Within PET-OMat-S (machine-learned potential), In2GaSb3 [Imm2] (remark: without LO-TO splitting) is found to have an ω_max(Γ) of 191 cm⁻¹. Within r2SCAN, ordered W0.375Mo0.625N [P-6m2] is found to have a lattice parameter a of 2.847 Å, a lattice parameter c of 22.98 Å, a calculated density of 11.77 g/cm3, a mean nearest-neighbour distance of 2.159 Å, a shortest center-to-vertex distance in the Mo coordination polyhedron of 2.136 Å and a maximum distance from Mo to its first-shell neighbors of 2.217 Å. InGaSb2 [F-43m] was studied in SevenNet-0 (machine-learned potential), where its formation enthalpy equals -0.12 eV per atom. Within HSE06@PBE, TeMoO6 [Cmmm] is found to have a theoretical smallest direct gap of 2.190 eV.